Simulation summary

Within r²SCAN + spin-orbit coupling, Y2PoS2 (No. 164) is found to have a valence-band split-off energy of 1.74 eV, a spin-orbit-induced spin splitting in the valence band of 0.00 meV, a spin-splitting parameter α of the valence band of 0.00 eV Å, a CB spin splitting of 0.00 meV and a SOC-induced spin-splitting parameter α (conduction band) of 0.00 eV Å. Within r²SCAN + spin-orbit coupling, BaCa4Se5 (C2/m) is found to have a valence-band split-off energy of 0.40 eV, a spin-orbit-induced spin splitting in the valence band of 0.00 meV, a spin-splitting parameter α of the valence band of 0.00 eV Å, a CB spin splitting of 0.00 meV and a SOC-induced spin-splitting parameter α (conduction band) of 0.00 eV Å. Within r²SCAN + spin-orbit coupling, CoBaRbH6 (No. 216) is found to have a valence-band split-off energy of 0.083 eV, a spin-orbit-induced spin splitting in the valence band of 0.00 meV and a CB spin splitting of 0.00 meV. CdMgBaAs2 (No. 156) was studied in r²SCAN + spin-orbit coupling, where its valence-band split-off energy equals 0.28 eV, its spin-orbit-induced spin splitting in the valence band equals 0.00 meV, its CB spin splitting equals 0.00 meV and its SOC-induced spin-splitting parameter α (conduction band) equals 0.12 eV Å.